Computed values

Calculations on orthorhombic yttrium silver sulfide YAgS₂ (No. 62) with r2SCAN meta-GGA yield a cell volume per atom of 22.8 Å3/atom.

Calculations on monoclinic LiBaLaWO₆ (No. 7) with HSE06 hybrid DFT yield a cell volume per atom of 13.2 Å3/atom.

With revTPSS, we obtain for cubic hafnium titanium nitride HfTi₇N₈ (No. 225) a cell volume per atom of 9.8 Å3/atom.

Calculations on tetragonal barium tin oxide Ba₅Sn₃O (No. 140) with r2SCAN+rVV10 yield a cell volume per atom of 37.9 Å3/atom.

With r2SCAN meta-GGA, we obtain for tetragonal intermetallic RbW₃₀Mo₁₂Bi₄ (No. 123) a cell volume per atom of 17.9 Å3/atom.

Calculations on tetragonal intermetallic HfTi₅Bi₂ (No. 123) with r2SCAN meta-GGA yield a cell volume per atom of 19.6 Å3/atom.

With r2SCAN+rVV10, we obtain for monoclinic calcium magnesium fluoride Ca₃Mg₅F₁₆ (No. 15) a cell volume per atom of 11.7 Å3/atom.

With r2SCAN meta-GGA, we obtain for MoFeP (P-62m) a cell volume per atom of 12.2 Å3/atom.

Calculations on 2H-WSeS with r2SCAN+rVV10 yield a cell volume per atom of 19.3 Å3/atom.

With r2SCAN+rVV10, we obtain for orthorhombic lanthanum bismuth telluride La₄Bi₃Te (No. 65) a cell volume per atom of 35.7 Å3/atom.

With r2SCAN meta-GGA, we obtain for rhombohedral potassium scandium zirconium sulfide KSc₃Zr₂S₆ (No. 166) a cell volume per atom of 19.5 Å3/atom.

With r2SCAN meta-GGA, we obtain for orthorhombic lead indium oxide PbIn₂O₅ (No. 63) a cell volume per atom of 15.0 Å3/atom.

Calculations on cubic thulium nickel silicide Tm₆Ni₁₆Si₇ (No. 225) with r2SCAN meta-GGA yield a cell volume per atom of 13.4 Å3/atom.

With r2SCAN meta-GGA, we obtain for CaHf12PbGe4C6 (P-6) a cell volume per atom of 16.7 Å3/atom.

Calculations on double perovskite LiLa₂TaO₆ with HSE06 hybrid DFT yield a cell volume per atom of 12.9 Å3/atom.

Calculations on hexagonal strontium platinum antimonide SrPtSb (No. 187) with r2SCAN meta-GGA yield a cell volume per atom of 27.0 Å3/atom.